Computed values

| Crystal | Space group | Case | Functional | Remark | Result |
|---|---|---|---|---|---|
| spinel TiS2 | - | - | DFT-HSE06 | - | theoretical gap between the highest occupied and lowest unoccupied levels 0.015 eV |
| orthorhombic Sn3Si5 | Fmm2 | As incorporated on the Si sublattice (site 3 of 3), substitution level 1/20 | SOGGA | - | theoretical gap between the highest occupied and lowest unoccupied levels 0.000 eV |
| trigonal Ge11Si | P31m | neutral interstitial Li atom, supercell of 72 atoms | DFT-PBEsol | - | theoretical gap between the highest occupied and lowest unoccupied levels 0.000 eV |
| rhombohedral Fe2ScLaO6 | R3 | - | optPBE-vdW | doubtful: the moment doesn't fit the electron count, so bands are partly filled on this k-mesh | theoretical gap between the highest occupied and lowest unoccupied levels 0.000 eV |
| InGa6P4As3 | Cm | neutral P vacancy (site 2 of 4), 42-atom cell | DFT-r2SCAN | doubtful: the moment doesn't fit the electron count, so bands are partly filled on this k-mesh | theoretical gap between the highest occupied and lowest unoccupied levels 0.000 eV |
| orthorhombic GaIn5Sb6 | Pmm2 | - | DFT-PBEsol | - | theoretical gap between the highest occupied and lowest unoccupied levels 0.000 eV |
| monoclinic Ga5As2Sb3 | Cm | neutral Ga vacancy (site 3 of 5), supercell of 30 atoms | DFT-PBEsol | - | theoretical gap between the highest occupied and lowest unoccupied levels 0.000 eV |
| RuOsTe4 | P2/m | Bi substituting for Os, 1 in 4 | r2SCAN+D3(BJ)-ATM | - | theoretical gap between the highest occupied and lowest unoccupied levels 0.000 eV |
| 4H-SnS2 | - | Er incorporated on the Sn sublattice, substitution level 1/8 | DFT-HSE06 | - | theoretical gap between the highest occupied and lowest unoccupied levels 0.000 eV; largest local magnetic moment (spin contribution) 2.994 μ_B |
| Ruddlesden–Popper Sn2Ba3O7 | - | Cr incorporated on the Sn sublattice, substitution level 1/4 | DFT-HSE06 | - | theoretical gap between the highest occupied and lowest unoccupied levels 2.239 eV; total spin moment m_s of the cell 2 μ_B; largest local magnetic moment (spin contribution) 2.040 μ_B |
| monoclinic SnCdCu2SeTe3 | Cm | - | DFT-HSE06 | - | theoretical gap between the highest occupied and lowest unoccupied levels 0.665 eV |
| monoclinic In3Se2S | C2/m | P incorporated on the S sublattice, substitution level 1/6 | SCAN+rVV10 | - | theoretical gap between the highest occupied and lowest unoccupied levels 0.000 eV |
| cubic AlIrTaLi | F-43m | neutral Ta-on-Li antisite, supercell of 32 atoms | DD-r2SCANH | doubtful: the k-mesh, or the interpolation on it, may be too coarse | theoretical gap between the highest occupied and lowest unoccupied levels 0.127 eV |
| tetragonal Hg2STe | P-4m2 | Sb incorporated on the Te sublattice, substitution level 1/8 | DFT-HSE06 | - | theoretical gap between the highest occupied and lowest unoccupied levels 0.000 eV |
| 2H-CuYO2 | - | P incorporated on the Cu sublattice, substitution level 1/8 | DFT-PBEsol | - | theoretical gap between the highest occupied and lowest unoccupied levels 0.222 eV |
| orthorhombic AgCNS | Pnnm | Mg substituting for Ag, 1 in 8 | DFT-HSE06 | - | theoretical gap between the highest occupied and lowest unoccupied levels 1.230 eV; total spin moment m_s of the cell 1 μ_B; largest local magnetic moment (spin contribution) 0.122 μ_B |